Simulation summary

Fe3Si4 (C2/m), no spin by LDA -> density of states within about 0.4 eV of the Fermi energy 0.860 states/eV per atom
KLaAs (Imm2) by PBEsol -> atomic volume 30.3 A^3/atom
cubic MgNbRuAl (F-43m) by N12 -> m_e* 0.33 mₑ
monoclinic ordered Cs0.5Rb0.5IO3 (Pm) by DD-RSH-CAM -> E_onset (α = 10 μm⁻¹) 6.381 eV, spectral reflectance at 589 nm 7.540 %, refractive index at 589 nm 1.757, extinction coefficient k at 589 nm 0.000, refractive index at 193 nm 2.288, extinction coefficient k at 193 nm 0.170
orthorhombic CrCo2 (Cmcm) by MEAM (force field) -> Voigt–Reuss–Hill shear modulus 50.85 GPa, Hill Young's modulus E_H 140.4 GPa, ν_H 0.381, polycrystalline longitudinal sound velocity 5.600 km s⁻¹, polycrystalline transverse sound velocity 2.457 km s⁻¹, Debye temperature (elastic) 369.5 K
triclinic InSbSe4 (P-1) by MACE-MPA-0 (machine-learned potential) (remark: doubtful: it includes the strain energy of another functional's geometry) -> energy relative to the P2/m ordering -30.45 meV/atom
tetragonal rutile vanadium dioxide, [110]–[001] shear strain: +2.25% by mBEEF -> density of states within about 0.2 eV of the Fermi energy 0.448 states/eV per atom, spin polarisation near the Fermi level 100 %, maximum local spin moment 1.186 μB
rhombohedral Pt2Cu3 (R-3m), lattice parameters set to Co2Cu3 values by HSE12s -> density of states within about 0.2 eV of the Fermi energy 0.273 states/eV per atom
triclinic ordered Mg0.5Cd0.5Te0.375S0.125Se0.5 (P1) by r2SCAN -> density ρ 5.578 g/cm^3, mean nearest-neighbour (NN) spacing 2.731 Å, a-axis length 7.055 Å, b lattice parameter 8.107 Å, length of lattice vector c 8.144 Å, mean distance d_avg of the 6 nearest atoms from the Cd site 2.923 Å
La2VNiO6 (R-3) by PBEsol (remark: not the ground state) -> atomic volume 11.5 A^3/atom
rock-salt vanadium nitride (Fm-3m) by r2SCAN (remark: without LO-TO splitting) -> highest optical phonon frequency at Γ 381 cm^-1
CN6O (Pnma), at 2 GPa by r²SCAN+D3(BJ) -> median optical transition energy 6.723 eV
orthorhombic CaPbSn2Te4 (Imma), ordered, space group Imma, 46% unlike pairs by PET-OMAD-S (machine-learned potential) -> energy relative to the P2/m ordering -0.069 meV/atom
A15 V3Au, +0.75% (111) biaxial strain by r2SCAN -> a-axis length 4.855 Å, density ρ 10.15 g/cm^3, mean nearest-neighbour (NN) spacing 2.498 Å, shortest bond length from V to its first coordination sphere 2.427 Å, maximum first-shell bond length around vanadium 3.006 Å, relative change in the (111) interplanar spacing -0.882 % [experimental value: unstrained V3Au (A15, Pm-3n): a = 4.883 Å]
rhombohedral titanium(III) sulfide (R-3), uniaxial strain ∥ [11-20]: +1.5% by PET-OMAD-S (machine-learned potential) -> elastic strain energy 1.321 meV/atom, uniaxial stress σ (positive in tension) 1.692 GPa
tetragonal CeAgCd2 (P42/mmc) by SevenNet-0 (machine-learned potential) -> heat of formation -0.10 eV atom⁻¹